According to HSE06-D3(BJ)//r2SCAN+rVV10, the etch step CH2F2(g) → CH2F (on 1 O and 1 Ti) + F (on 1 Ti) (CH2F2 breaking its C-F bond) on bare tetragonal SrTiO3(001), TiO2-ended (1.21 nm² cell) (remark: not checked against measurements) has a pre-reaction adsorption energy, negative for a bound state of -0.56 eV and a ΔE from the separated reactants to the product of -2.23 eV. At the rev-vdW-DF2//r2SCAN+rVV10 level, the etch step HF(g) → F (on 1 Ta) + H (on 1 C) (HF breaking its H-F bond) on TaC (100) surface, no adsorbates (surface unit cell of 1.29 nm²) (remark: not checked against measurements) shows a pre-reaction adsorption energy, negative for a bound state of -0.43 eV and a ΔE from the separated reactants to the product of -1.19 eV. At the RPBE//r2SCAN+rVV10 level, the reaction Ge-O-H* + ZrCl4 → Ge-O-ZrCl3* + HCl (next cycle's ligand exchange; following O-H* + GeCl4 → O-GeCl3* + HCl and then O-GeCl3* + H2O → O-GeCl2(OH)* + HCl and then O-GeCl2(OH)* + H2O → O-GeCl(OH)2* + HCl and then O-GeCl(OH)2* + H2O → O-Ge(OH)3* + HCl; the grafted Ge is bonded to one O of the surface) on SiO₂(101) (α-cristobalite, 4.9 single silanols/nm²) (1.63 nm² surface cell) (remark: not checked against measurements) shows an adsorption energy prior to reaction (negative values indicate binding) of -0.05 eV, an E_rxn (non-interacting reactants to non-interacting products) of 0.25 eV, a reaction energy from separated reactants to separated products at the most favorable site found of 0.39 eV, an energy of the adsorbed products relative to the separated reactants, prior to desorption of 0.42 eV and an E_des of the gas-phase product of -0.17 eV. According to RPBE//r2SCAN+rVV10, the reaction OH* + H2O2 → OOH* + H2O (surface group's replacement) on hydroxylated α-Al₂O₃(0001) surface with 15.3 nm⁻² of bridging OH (1.37 nm² surface cell) (remark: not checked against measurements) has an adsorption energy prior to reaction (negative values indicate binding) of -0.33 eV and a reaction energy from separated reactants to separated products at the most favorable site found of -0.10 eV. At the RPBE//r2SCAN+rVV10 level, the reaction OH* + HCOOH → O2CH* + H2O (surface group's replacement) on anatase TiO₂(001) surface hydroxylated with 4.7 singly coordinated (terminal) OH per nm² (surface cell area 1.28 nm²) (remark: not checked against measurements) shows an adsorption energy prior to reaction, negative for binding of -0.33 eV, a reaction energy with both reactants and products at infinite separation of 0.53 eV, a ΔE_rxn from the separated reactants to the adsorbed products, prior to desorption of 0.50 eV and a desorption energy of the gas-phase product of 0.04 eV. According to HSE06-D3(BJ)//r2SCAN+rVV10, the ligand transfer F* + SiCl(CH3)3 → Cl* + SiF(CH3)3, which hands Cl to a top In atom (originally bonded to 6 F) on (01-12) surface of InF₃ (surface unit cell of 1.17 nm²) (remark: not checked against measurements) has a pre-reaction adsorption energy, negative for a bound state of -0.44 eV, an energy of the separated products relative to the separated reactants of -0.74 eV, a ΔE_rxn (separated reactants → adsorbed products, before desorption) of -1.31 eV and a desorption energy of the volatile product of 0.57 eV. At the rev-vdW-DF2//r2SCAN+rVV10 level, the ligand transfer F* + Ga(CH3)3 → CH3* + GaF(CH3)2, which hands CH3 to a top Sc atom (originally bonded to 5 F) on ScF₃(100) slab at its fivefold-coordinated site (surface unit cell of 1.62 nm²) (remark: not checked against measurements) shows a pre-reaction adsorption energy, negative for a bound state of -1.02 eV, an energy of the separated products relative to the separated reactants of 1.42 eV, a ΔE_rxn (separated reactants → adsorbed products, before desorption) of -0.01 eV and a desorption energy of the volatile product of 1.43 eV. According to rev-vdW-DF2//r2SCAN+rVV10, the reaction N-H* + TiCl4 → N-TiCl3* + HCl (first ligand exchange) on GaN(10-10) slab whose top Ga atoms each carry one NH₂ and whose top N atoms each carry one H (0.99 nm² surface cell) (remark: not checked against measurements) has an adsorption energy prior to reaction (negative values indicate binding) of -1.60 eV, an E_rxn (non-interacting reactants to non-interacting products) of -0.50 eV, an energy of the adsorbed products relative to the separated reactants, prior to desorption of -0.98 eV and an E_des of the gas-phase product of 0.48 eV. At the rev-vdW-DF2//r2SCAN+rVV10 level, the etch step (*Si)2SiI2 + I2(g) → (*Si)SiI3 + *SiI (I2 breaking the Si-Si back bond; once the site has reacted with 1 HI) on Si(111):H (1 H per top Si) (1.15 nm² supercell) (remark: not checked against measurements) shows a pre-reaction adsorption energy (negative = favorable) of -0.64 eV. At the r2SCAN+rVV10 level, the ligand transfer F* + NbCl5 → Cl* + NbFCl4, which hands Cl to a top Ga atom (originally bonded to 5 F) on GaF₃(01-12) slab at its fivefold-coordinated site (surface unit cell of 2.01 nm²) (remark: not checked against measurements) shows a pre-reaction adsorption energy, negative for a bound state of -1.81 eV. At the HSE06-D3(BJ)//r2SCAN+rVV10 level, the reaction AsH3(g) + CH3* → AsH2* + CH4(g) (exchange with a surface group; the molecule's H atom bonds to the surface group's C atom, and the rest of the molecule stays on the surface) at a surface Ga atom on otherwise clean GaP(110) surface (an adjacent phosphorus terminated by hydrogen, lateral cell area 1.25 nm²) (remark: not checked against measurements) shows an adsorption energy prior to reaction (negative values indicate binding) of -0.99 eV, an E_rxn (non-interacting reactants to non-interacting products) of -0.99 eV, an energy of the adsorbed products relative to the separated reactants, prior to desorption of -1.27 eV and an E_des of the gas-phase product of 0.28 eV. According to r2SCAN+rVV10, the reaction N-TiCl3* + N2H4 → N-TiCl2(NHNH2)* + HCl (co-reactant's ligand exchange; following N-H* + TiCl4 → N-TiCl3* + HCl; the grafted Ti is bonded to one N and two NH of the surface) on TiN(111), with a full layer of NH in the places of the next N (surface cell area 0.93 nm²) (remark: not checked against measurements) has an adsorption energy prior to reaction, negative for binding of -1.01 eV, a reaction energy with both reactants and products at infinite separation of 0.99 eV, a reaction energy at the most stable site found, from separated reactants to separated products of 0.53 eV, a ΔE_rxn from the separated reactants to the adsorbed products, prior to desorption of 0.59 eV and a desorption energy of the gas-phase product of 0.40 eV.